DFT results

| Crystal | Functional | ETS − EIS, with the adsorbed reactant as initial state [eV] | Energy of the activated complex relative to the reactant in the gas phase [eV] |
|---|---|---|---|
| breakdown of CH3NH2 already adsorbed on molybdenum (111) into CH3* and NH2* | RPBE//rev-vdW-DF2 | 1.76 | 1.04 |